{"compound": "monoclinic Sc2CoSi2", "space_group": "C2/m, monoclinic", "system": "neutral vacancy on the scandium sublattice (6-fold site), supercell size: 30 atoms", "method": "r²SCAN+rVV10", "DOS within ~0.4 eV of EF [states/eV per atom]": 0.572}